Computed values

1. cubic Ca3Sn (space group Pm-3m, no. 221): DFT-PBEsol near-Fermi-level density of states (DOS, window half-width ≈ 0.2 eV) 0.631 states/eV per atom